MnCrNbTe4 (space group Cm) by r²SCAN → plasma frequency ωp 0.74 eV, √⟨v_F²⟩ 1.55 ×10⁵ m/s, ρ0λ product 157 ×10⁻¹⁶ Ω m², smallest principal plasma frequency 0.48 eV, maximum Drude plasma frequency 0.99 eV, ρλ product along the best axis 94.9 ×10⁻¹⁶ Ω m²
Li2AuTl (space group F-43m) by r²SCAN → plasma frequency ωp 7.16 eV, √⟨v_F²⟩ 10.9 ×10⁵ m/s, ρ0λ product 10.6 ×10⁻¹⁶ Ω m²
Ni3Pd3Ge2Si (space group P-62m) by r²SCAN → plasma frequency ωp 3.84 eV, √⟨v_F²⟩ 5.34 ×10⁵ m/s, ρ0λ product 18.3 ×10⁻¹⁶ Ω m², smallest principal plasma frequency 3.74 eV, maximum Drude plasma frequency 4.03 eV, ρλ product along the best axis 16.0 ×10⁻¹⁶ Ω m²
Ir2AuGa2 (space group P4/mbm) by r²SCAN → plasma frequency ωp 4.84 eV, √⟨v_F²⟩ 5.71 ×10⁵ m/s, ρ0λ product 12.9 ×10⁻¹⁶ Ω m², smallest principal plasma frequency 4.60 eV, maximum Drude plasma frequency 5.29 eV, ρλ product along the best axis 10.4 ×10⁻¹⁶ Ω m²